We ran DFT-PBEsol on Na2Ga2O2SSe (Pm) (+2% biaxial strain in the (001) plane, other dimensions held) and found that its theoretical minimum direct band gap is 2.303 eV. When B5N2PAs2 (R3m) is calculated with DFT-r2SCAN, the E_form is -0.06 eV atom⁻¹.